DFT results

ScInOCl2 (Cmcm, #63) was studied in r2SCAN+rVV10 with independent particles and HSE06's gap, where absorption reaches 1 per μm, where its optical absorption edge taken at α = 1 μm⁻¹ equals 3.30 eV.
Hg3GeF6 (Cmmm, #65) was studied in an independent-particle absorption spectrum (r2SCAN, shifted to HSE06's gap) (remark: by direct transitions alone, 0.40 eV above the indirect gap), where its optical absorption edge taken at α = 1 μm⁻¹ equals 2.37 eV.
Within r2SCAN+rVV10 with independent particles and HSE06's gap, where absorption reaches 1 per μm, Cs6S3Br7 (P2, #3) (remark: by direct transitions alone, 0.12 eV above the indirect gap) is found to have an optical absorption edge taken at α = 1 μm⁻¹ of 3.29 eV.
Within r2SCAN+rVV10 with independent particles and HSE06's gap, where absorption reaches 1 per μm, KCdP (P4/nmm, #129) (remark: by direct transitions alone, 0.07 eV above the indirect gap) is found to have an optical absorption edge taken at α = 1 μm⁻¹ of 1.40 eV.
Within r2SCAN with independent particles and HSE06's gap, where absorption reaches 1 per μm, GeCN2 (P2/c, #13) (remark: by direct transitions alone, 0.36 eV above the indirect gap) is found to have an optical absorption edge taken at α = 1 μm⁻¹ of 2.97 eV.
Li2Sn2Te3 (R-3m, #166) was studied in r2SCAN+rVV10 with independent particles and HSE06's gap, where absorption reaches 1 per μm, where its optical absorption edge taken at α = 1 μm⁻¹ equals 1.26 eV.
Within r2SCAN with independent particles and G0W0's gap, where absorption reaches 1 per μm, BaSbO3 (R-3, #148) (remark: by direct transitions alone, 1.21 eV above the indirect gap) is found to have an optical absorption edge taken at α = 1 μm⁻¹ of 3.01 eV.
SrCa2Mg6N6 (P-3m1, #164) was studied in r2SCAN with independent particles and HSE06's gap, where absorption reaches 1 per μm (remark: by direct transitions alone, 0.08 eV above the indirect gap), where its optical absorption edge taken at α = 1 μm⁻¹ equals 3.12 eV.
CdInAsS (R3m) was studied in r2SCAN+rVV10 with independent particles and r2SCAN+rVV10's gap, where absorption reaches 1 per μm, where its optical absorption edge taken at α = 1 μm⁻¹ equals 0.69 eV.
InBO2 (R-3m, #166) was studied in r2SCAN with independent particles and HSE06's gap, where absorption reaches 1 per μm, where its optical absorption edge taken at α = 1 μm⁻¹ equals 1.25 eV.
RbAgBr2 (Cmcm, #63) was studied in r2SCAN+rVV10 with independent particles and HSE06's gap, where absorption reaches 1 per μm (remark: by direct transitions alone, 0.17 eV above the indirect gap), where its optical absorption edge taken at α = 1 μm⁻¹ equals 3.34 eV.
RbTaB6O12 (R-3c) (gap: HSE06, wavelength: 173, thickness: 500) was studied in r2SCAN+rVV10 with independent particles and HSE06's gap, where absorption reaches 1 per μm, where its optical absorption edge taken at α = 1 μm⁻¹ equals 6.58 eV.
Within r2SCAN with independent particles and r2SCAN's gap, where absorption reaches 1 per μm, CdZn2O3 (Cmc21, #36) is found to have an optical absorption edge taken at α = 1 μm⁻¹ of 0.74 eV.
Within r2SCAN+rVV10 with independent particles and HSE06's gap, where absorption reaches 1 per μm, TeBr2Cl2 (C2/c, #15) (remark: by direct transitions alone, 0.09 eV above the indirect gap) is found to have an optical absorption edge taken at α = 1 μm⁻¹ of 3.50 eV.
Within r2SCAN+rVV10 with independent particles and r2SCAN+rVV10's gap, where absorption reaches 1 per μm, BiSI (Pmmn, #59) (remark: by direct transitions alone, 0.11 eV above the indirect gap) is found to have an optical absorption edge taken at α = 1 μm⁻¹ of 1.71 eV.
InSiTe3 (R-3, #148) was studied in an independent-particle absorption spectrum (r2SCAN, shifted to HSE06's gap) (remark: by direct transitions alone, 0.19 eV above the indirect gap), where its optical absorption edge taken at α = 1 μm⁻¹ equals 1.40 eV.